Compound & Method & Magnetization M [μB per atom] \\
\hline
tetragonal RbCdF$_{3}$ & DFT-r2SCAN & 0.00 \\